First-principles data

tetragonal TlIO4 (I4_1/a, #88) | r²SCAN | VB1–VB2 splitting: 0.14 eV